[PET-MAD-S 1.6 (machine-learned potential)] GaIn2P2Sb [P3m1, No. 156]: energy of formation = -0.33 eV per atom
[BLYP] Sr2ScNbO6 [P4/mmm] (remark: doubtful: it includes the strain energy of another functional's geometry): energy of formation = -3.19 eV per atom
[PBEsol+D3(BJ)] ordered Ga0.5Al0.5Bi [P3m1, No. 156]: energy of formation = 0.15 eV per atom
[SevenNet-0 (machine-learned potential)] Ru6CN2 [P312] (remark: doubtful: it relaxed to a cell whose proportions differ from the given one's by over 8%): energy of formation = 0.39 eV per atom